Formula; Case; Method; Shortest N-Zr bond length between adsorbate and surface [Å]; Maximum change in C–N bond length upon adsorption [Å]; Maximum change in N–H bond length upon adsorption [Å]; Largest adsorption-induced change in C-C bond length [Å]
aniline adsorbed on fluorinated monoclinic ZrO2(001), with 7.5 bridging F per nm²; molecularly adsorbed at 0.93 per nm²; r²SCAN+rVV10; 2.43; 0.046; 0.014; -0.010